DFT results

When orthorhombic intermetallic Ru$_{3}$Ir$_{4}$Co [Amm2] is calculated with MVS, the density of states within about 0.2 eV of the Fermi level is 1.073 states/eV per atom.